Calculations on a surface In atom (bonded to 4 F and 3 O; 2.1 Å below the surface's top heavy atom) of fluorinated bixbyite In2O3(111) surface (10.1 F/nm²) with PBEsol ΔSCF on r²SCAN+rVV10 geometries (remark: its lab check passed, but had no case like this; one of several forms of this termination) yield a core-level In 3d5/2 binding-energy shift (relative to the substrate's own line) of 0.91 eV.
With LAK on r²SCAN geometries, we obtain for an O atom (bonded to 3 Zn; 3.14 Å from the defect) at an O vacancy holding two H (charge 0; as two H on metals; the missing O was bonded to 4 Zn; nearest metals Zn at 1.9 Å, Zn at 2.0 Å, Zn at 2.1 Å, Zn at 2.1 Å and Zn at 3.7 Å) in amorphous oxide with a metal composition of In:Ga:Zn = 1:1:4 (remark: such values missed their lab check; a learned potential made the glass; includes a lasting rearrangement of the glass) a quadrupole coupling C_Q of ¹⁷O of 4.03 MHz.
Calculations on the B_{Si} defect in 4H-SiC (space group No. 186) (4H polytype, charge 0, spin 1/2, on the hexagonal site of Si, about Cs symmetry, nucleus: C with 4 Si at 1.89 Å, 2.96 Å from the atom with the most spin, mean of 2 alike) with r²SCAN on HSE06 geometries yield a net spin on the atom (in its Voronoi cell) of 0.051 electrons.
Calculations on a Cl atom (bonded to Ta) of intact adsorbed TaCl5 on (0001) surface of β-Si3N4 with NH2 and NH coverages of 6.0 and 6.0 nm⁻² (coverage 0.67 per nm²) with HSE06 ΔSCF on r²SCAN+rVV10 geometries (remark: its lab check passed, but had no case like this; a bond of the surface opens) yield a core-level Cl 2p3/2 binding energy (from the vacuum level of the adsorbate-free surface, calibrated to one measured line) of 201.46 eV.